Compound & Symmetry & System & Method & Remark & Result \\
\hline
hexagonal La2O3 & P-3m1 & Mn on La's site, charge +1, spin 3/2, about Cs symmetry, nucleus: La with 7 O at 2.36 to 2.70 Å, 3.95 Å from the atom with the most spin, mean of 2 alike & DD-PBE0 on HSE06 geometries & this charge is never the stable one & site spin magnetisation (Voronoi-cell integration) 0.000 electrons \\
beta-silicon nitride & P6_3/m & magnesium-oxygen pair (Mg_{Si}–O_{i}), charge -1, spin 1/2, about Cs symmetry, nucleus: Si with 4 N at 1.71 to 1.79 Å, 2.5 Å from the atom with the most spin, mean of 2 alike & PBEsol on HSE06 geometries & - & site spin magnetisation (Voronoi-cell integration) 0.010 electrons \\
wurtzite aluminum nitride & P6_3mc & silicon-vacancy pair (Si_{Al}–V_{N}), charge -3, spin 1/2, about Cs symmetry, nucleus: Al with 4 N at 1.83 to 2.03 Å, 2.77 Å from the atom with the most spin & PBEsol on HSE06 geometries & - & site spin magnetisation (Voronoi-cell integration) 0.001 electrons \\
diamond cubic silicon & - & tellurium-tellurium pair (Te_{Si}–Te_{Si}), charge +1, spin 1/2, about C3v symmetry, nucleus: Si with 3 Si at 2.33 to 2.35 Å and 1 Te at 2.57 Å, 4.88 Å from the atom with the most spin, mean of 3 alike & PBEsol on HSE06 geometries & probably depends on the cell's size & site spin magnetisation (Voronoi-cell integration) 0.012 electrons \\
rock-salt magnesium oxide & - & niobium atom occupying a magnesium lattice site (Nb_{Mg}), charge +2, spin 1/2, about D4h symmetry, nucleus: Nb with 6 O at 2.00 to 2.09 Å, part of the defect and with the most spin & PBEsol on HSE06 geometries & - & site spin magnetisation (Voronoi-cell integration) 0.717 electrons \\
4H-SiC & P63mc & Ir on Si's site, 4H polytype, charge 0, spin 1/2, on the hexagonal site of Si, about Cs symmetry, nucleus: C with 3 Si at 1.86 to 1.90 Å and 1 Ir at 1.99 Å, 1.99 Å from the atom with the most spin, mean of 2 alike & r²SCAN on HSE06 geometries & - & site spin magnetisation (Voronoi-cell integration) 0.053 electrons \\
ferroelectric orthorhombic hafnium oxide & - & carbon-silicon pair (C_{O}–Si_{Hf}), charge +1, spin 1/2, on the O site with 4 Hf at a mean 2.18 Å, about C1 symmetry, nucleus: Hf with 7 O at 2.03 to 2.27 Å, 3.47 Å from the atom with the most spin & DFT-HSE06 & the electron may be partly the host's own & site spin magnetisation (Voronoi-cell integration) 0.009 electrons; local p-channel spin population (PAW-sphere projection) 0.001 electrons; Nd↑ − Nd↓ in the atom's PAW sphere 0.008 electrons \\
zinc-blende indium phosphide & F-43m & phosphorus-on-indium antisite (P_{In}), charge +1, spin 1/2, about C3v symmetry, nucleus: In with 4 P at 2.56 Å, 6.46 Å from the atom with the most spin, mean of 3 alike & PBEsol on HSE06 geometries & its structure isn't quite that of the measured centre & site spin magnetisation (Voronoi-cell integration) 0.006 electrons \\
diamond-cubic Ge & Fd-3m & Cu on Ge's site, at the measured lattice, charge -2, spin 1/2, about Cs symmetry, nucleus: Cu with 4 Ge at 2.30 to 2.35 Å, part of the defect, 2.35 Å from the atom with the most spin & r²SCAN on HSE06 geometries & probably depends on the cell's size; sensitive to the k-mesh & site spin magnetisation (Voronoi-cell integration) 0.161 electrons \\
cubic diamond (carbon) & - & osmium on a lattice site (Os_{C}), charge -1, spin 1/2, about C3v symmetry, nucleus: C with 4 C at 1.54 to 1.56 Å, 3.08 Å from the atom with the most spin, mean of 3 alike & r²SCAN on HSE06 geometries & - & site spin magnetisation (Voronoi-cell integration) 0.005 electrons \\
hafnium silicate (HfSiO4) & I4_1/amd & lanthanum-yttrium pair (La_{Hf}–Y_{Hf}), charge 0, spin 1, about C1 symmetry, nucleus: Hf with 8 O at 2.03 to 2.29 Å, 2.09 Å from the atom with the most spin & r²SCAN on HSE06 geometries & the defect's images may have set the spin's place & site spin magnetisation (Voronoi-cell integration) -0.011 electrons \\
zinc-blende SiGe & F-43m & tantalum atom occupying a silicon lattice site (Ta_{Si}), an ordered alloy, charge 0, spin 1/2, about D2d symmetry, nucleus: Ta with 4 Ge at 2.53 Å, part of the defect and with the most spin & DFT-HSE06 & - & site spin magnetisation (Voronoi-cell integration) 0.801 electrons; s-orbital spin population in the atom's PAW sphere 0.151 electrons; local p-channel spin population (PAW-sphere projection) -0.001 electrons; Nd↑ − Nd↓ in the atom's PAW sphere 0.618 electrons; f component of the site's PAW-sphere spin magnetisation -0.001 electrons \\